Computed values

We ran transition-state theory on r²SCAN on r²SCAN+rVV10 geometries on one Xe atom in hydrogen-containing amorphous carbon (36 at.% H, cell formula C96H54) (remark: not checked against measurements; the glass is a bond-switching model; uncertain by an order of magnitude or more; a real film may be far more permeable; in some cells the gas is partly an ion, which semilocal DFT favours) and found that its log10 of the permeability in mol/(m s Pa) (dilute gas, 25 °C, median over 5 cells) is -93.7, its log10 of the permeability in mol/(m s Pa) (dilute gas, 200 °C, median over 5 cells) is -64.4 and its log10 of the permeability in mol/(m s Pa) (dilute gas, 400 °C, median over 5 cells) is -49.5. When an F atom (in C5HF6O2; bonded to C; one of 6 alike) of reacted hexafluoroacetylacetone (enol) (split into C5HF6O2 (on Zr) and H (on O)) on monoclinic ZrO2(-111) hydroxylated to 4.5 bridged OH groups/nm² (at a coverage of 0.75/nm²) is calculated with r²SCAN ΔSCF on r²SCAN+rVV10 geometries (remark: not checked against measurements; other products may be lower), the core-level F 1s binding-energy shift (relative to F bonded to C in gaseous Hhfac, 1.34 Å from its heavy neighbour) is -1.14 eV, the initial-state part of the F 1s shift (relative to F bonded to C in gaseous Hhfac, 1.34 Å from its heavy neighbour) is -0.06 eV and the final-state (screening) part of the F 1s shift (relative to F bonded to C in gaseous Hhfac, 1.34 Å from its heavy neighbour) is -1.08 eV. When intact adsorbed RuCp2 on clean C54 TiSi2(001) surface (at a coverage of 0.64/nm²) is calculated with r²SCAN on r²SCAN+rVV10 geometries (remark: the thin slab distorts; the surface is metastable, as it has a lower form; partly dissociated, with a bond stretched by over 18%), the work function with the adsorbate is 3.53 eV. We ran DFT (r2SCAN) on a pair made of a C atom occupying an O lattice site and the H interstitial in monoclinic gallium oxide (charge -1, at a 3-fold site of O, Cs symmetry, local vibrational mode: the 3rd highest of 4, a bend or wag of H across its bond to C) and found that its harmonic wavenumber is 877 cm-1 and its harmonic wavenumber (¹³C in place of ¹²C at the defect's C) is 874 cm-1.